Simulation summary

With r2SCAN ΔSCF on r2SCAN+rVV10 geometries, we obtain for a surface Zr atom (bonded to 6 O, and to O of the adsorbate; 1.3 Å below the adsorbate-free surface's top heavy atom; one of 2 alike) beside reacted acetic acid (split into C2H3O2 (on Zr) and H (on O)) on clean monoclinic ZrO2(-111) slab (coverage 0.75 per nm²) (remark: its lab check passed, but had no case like this; other products may be lower; less sure for a transition metal in a compound) a core-level Zr 3d5/2 binding-energy shift (relative to the substrate's own line) of 0.09 eV, an initial-state part of the Zr 3d5/2 shift (relative to the substrate's own line) of 0.01 eV and a final-state (screening) part of the Zr 3d5/2 shift (relative to the substrate's own line) of 0.08 eV.